Computed values

Crystal  Symmetry  Functional  Intensity reflection coefficient at 450 nm [%]  Intensity reflection coefficient at 550 nm [%]  Intensity reflection coefficient at 633 nm [%]  Intensity reflection coefficient at 650 nm [%]
ScHf3Ni2  Pmc21  DFT-r2SCAN  44  46  52  52
Mg4Rh5Sn  P4/mmm  DFT-r2SCAN  48  58  59  58
Sr2AgAu6Ga  C2/m  DFT-r2SCAN  59  63  63  63
La2Pd3Ga4Sn  P-4m2  DFT-r2SCAN  51  54  56  57
CsCl-type LiHg  -  DFT-r2SCAN  78  73  73  73
La2InSb  Cmcm  r2SCAN+rVV10  41  41  42  42
BaPd4F12  Im-3m  DFT-r2SCAN  42  46  36  35
BaAuSe3  P21/m  r2SCAN+rVV10  25  25  35  37
Y2TiRh4P3  P-4m2  DFT-r2SCAN  48  50  44  43
Ca2MgAu2  C2/m  DFT-r2SCAN  67  74  75  75
ScPd5Pt6  Immm  DFT-r2SCAN  64  65  72  73
Zr2Te3  C2/c  r2SCAN+rVV10  36  37  35  35